DFT results

compound & symmetry & system & theory & result \\
\hline
Cs$_{4}$PbSnSe$_{6}$ & #8 & +2% isotropic strain within the (001) plane & PBE & calculated smallest direct gap 1.099 eV \\
Pt$_{2}$NiAg$_{2}$Cu$_{7}$ & #25 & - & r2SCAN+rVV10 & calculated band gap 0.00 eV \\